h-boron nitride (P6_3/mmc), beryllium-beryllium pair (Be_B–Be_B), at the measured lattice, charge -1, spin 1/2, about C2 symmetry, nucleus: N with 1 B at 1.41 Å and 2 Be at 1.58 Å, with the most spin
functional: HSE06
¹⁴N isotropic hyperfine coupling constant: 16.9 MHz
nitrogen-14 anisotropic hyperfine parameter (A∥ − a)/2: 35.0 MHz
¹⁴N NQCC: 6.21 MHz
ηQ: 0.28
spin density integrated over the atom's Voronoi cell: 0.706 electrons
local s-channel spin population (PAW-sphere projection): 0.015 electrons